monoclinic HfO2 [P21/c], Cd on Hf's site, charge -1, spin 1/2, about C1 symmetry, nucleus: Cd with 7 O at 2.15 to 2.46 Å, part of the defect, 2.46 Å from the atom with the most spin by DD-PBE0 on HSE06 geometries (remark: this charge is never the stable one; the isotropic part lacks core polarization) => isotropic ¹¹¹Cd hyperfine coupling a 140 MHz, axial ¹¹¹Cd hyperfine coupling b (A∥ = a + 2b) -12.5 MHz